Task: estimate the HSE06 hybrid DFT result for W on C's site in C in Fd-3m (neutral, 2 unpaired electrons) (remark: from a small supercell, whose images affect the defect strongly).
Answer: radial distance R of the 4 nearest C atoms from W 1.86 angstrom and spring constant along the W–C axis for each of the 4 nearest C atoms 37.8 eV/Å²